Computed values

Task: estimate the PBEsol result for diffusive transport of palladium along the Cu(111)/TiN(111) coincidence interface (TiN terminated by Ti) (4:3 lattice match, 30° rotation, strains of -2.4% and -2.4% in TiN) (remark: the same calculation in r2SCAN missed its lab check; an idealized interface).
Answer: excess energy of Pd on a substitutional site over the most favorable Pd configuration there 0.00 eV and relative stability of the Pd_Cu–V_Cu pair (energy above the most stable Pd state there) 1.01 eV